HfZrO4 (Pc), Sc on Hf's site next to Sr on Hf's site, polar orthorhombic phase, Hf and Zr in alternate (001) planes, charge 0, spin 1/2, about C1 symmetry, nucleus: Sr with 8 O at 2.32 to 3.12 Å, part of the defect, 2.32 Å from the atom with the most spin; PBEsol on HSE06 geometries (remark: a lower, rearranged state exists; the isotropic part lacks core polarization); isotropic ⁸⁷Sr hyperfine coupling a: -14.0 MHz; axial ⁸⁷Sr hyperfine coupling b (A∥ = a + 2b): -7.68 MHz